r2SCAN predicts that HfTiSi2 in Pmc21 (3 + 3 superlattice) has an average distance from Hf to its 7 nearest neighbors of 2.712 Å.